reaction MoBr4(g) + 2 H2O(g) → Mo(s) + O2(g) + 4 HBr(g) | optB88-vdW//rev-vdW-DF2 (remark: this method missed its lab check, putting depositions too far uphill) | E_elec(products) − E_elec(reactants): 5.94 eV | Gibbs free energy of reaction at 200 °C and 1 bar partial pressure of each gas: 4.42 eV | Gibbs free energy of reaction at 300 °C and 1 bar partial pressure of each gas: 4.18 eV | Gibbs free energy of reaction at 400 °C and 1 bar partial pressure of each gas: 3.96 eV
reaction RuCp2(g) + CH3OH(g) → Ru(s) + 2 CpH(g) + HCHO(g) | optB88-vdW//rev-vdW-DF2 (remark: this method missed its lab check, putting depositions too far uphill) | E_elec(products) − E_elec(reactants): 1.08 eV | Gibbs free energy of reaction at 200 °C and 1 bar partial pressure of each gas: 0.04 eV | Gibbs free energy of reaction at 300 °C and 1 bar partial pressure of each gas: -0.14 eV | Gibbs free energy of reaction at 400 °C and 1 bar partial pressure of each gas: -0.32 eV
reaction 1/2 [RhCl(CO)2]2(g) + 1/4 [AlH(CH3)2]2(g) → Rh(s) + 1/2 Al(CH3)Cl2(g) + 2 CO(g) + 1/2 CH4(g) | r²SCAN+rVV10//rev-vdW-DF2 (remark: this method missed its lab check, putting depositions too far uphill) | E_elec(products) − E_elec(reactants): 0.43 eV | Gibbs free energy of reaction at 200 °C and 1 bar partial pressure of each gas: -1.15 eV | Gibbs free energy of reaction at 300 °C and 1 bar partial pressure of each gas: -1.45 eV | Gibbs free energy of reaction at 400 °C and 1 bar partial pressure of each gas: -1.75 eV